Calculated properties

We ran rev-vdW-DF2 on the reaction Mo(CH2CHCH2)Cp(CO)2* → Mo(cyclo[CCHCHCHCH])(CH2CHCH2)(CO)2* + H* on Mo(111) (remark: this method missed its lab check) and found that its activation barrier from the adsorbed reactant is 0.60 eV and its energy of the transition state relative to the gas-phase reactant is -3.29 eV.